First-principles data

Task: estimate the DFT-PBEsol result for neutral Ge_Sn in orthorhombic ordered Si0.5Ge0.375Sn0.125 (Pmm2) (32-atom supercell, elemental reference states).
Answer: E_form -0.30 eV

Q: What does HSE06@PBE give for an ultrathin sheet of Sn3S4Se2?
A: The ionization potential (IP) is 6.65 eV.

Q: What does DFT-PBEsol give for a neutral Hf-on-Co antisite in HfTiMoCo (F-43m) (32-atom cell, from the pure elements)?
A: The E_form is 1.20 eV.

Q: What does DFT-r2SCAN give for the (100) surface of MoPd8 (I4/mmm) (8.2 Å film)?
A: The γ_surf is 1.89 J/m².

Task: estimate the PET-OMAD-S+D3(BJ) (machine-learned potential) result for the (10-10) surface of hexagonal SrTe (P6_3/mmc) (thickness t = 8.0 Å).
Answer: γ_surf 0.70 J/m²

Task: estimate the DFT-r2SCAN result for the (110) surface of tetragonal ordered Hf0.5Ti1.5Cu (P4mm) (thickness t = 8.4 Å).
Answer: mean distance to the closest neighbouring atom 2.568 Å, film thickness (nucleus to nucleus) 6.599 Å and shortest interatomic distance 2.512 Å

Task: estimate the DFT-HSE06 result for the (100) surface of orthorhombic HoCuS2 (Pnma) (thickness t = 6.7 Å) (remark: not the ground state).
Answer: theoretical electronic band gap 2.84 eV

Q: What does DFT (LDA) give for the (110) surface of tetragonal GaGe2Sb (I-42d) (thickness t = 6.3 Å) (remark: doubtful)?
A: The workfunction is 4.66 eV.

Task: estimate the DFT-PBEsol result for As substituting for Se (next to 3 Ba, 1 Ca and 2 Sn) in Ba2CaSnSe4 (P2/m) (1 in 16).
Answer: theoretical widest DOS gap near the Fermi level E_F 1.032 eV and theoretical energy gap between occupied and unoccupied states 0.000 eV

Task: estimate the DFT-PBEsol result for Ag3AuHg4S4 (P-1) (remark: doubtful: it relaxed to a cell whose proportions differ from the given one's by over 8%).
Answer: incompressibility 32 GPa

Task: estimate the DFT (LDA) result for the (100) surface of tetragonal MgIrZn2 (I-4m2) (thickness t = 3.8 Å) (remark: doubtful).
Answer: N(E) within ~0.2 eV of E_F 0.423 states/eV per atom

Task: estimate the HISS result for the (001) surface of V11Fe (Immm) (12.4 Å film).
Answer: theoretical electronic band gap 0.00 eV